Simulation summary

At the r²SCAN+rVV10 level, orthorhombic Rb4P3 in Cmcm, orthorhombic shows a theoretical E_g of 0.38 eV.

According to r²SCAN+U shifted to the HSE06 gap, orthorhombic MgNiSnO4 in Imma, orthorhombic has a photon energy hν at the 1 per micron onset of direct absorption of 4.57 eV, a theoretical onset energy in excess of the band gap E_g of 1.41 eV, a photon energy hν at the 10 per micron onset of direct absorption of 5.33 eV, a direct absorption coefficient at 589 nm of 0.00 per μm and a η_max of an ideal 0.5 μm thick solar cell (direct transitions only) of 0.1 %.